DFT results

Compound & Space group & Functional & Volume [A^3/atom] \\
\hline
trigonal dititanium carbide & R$\bar{3}$m & LDA & 12.6 \\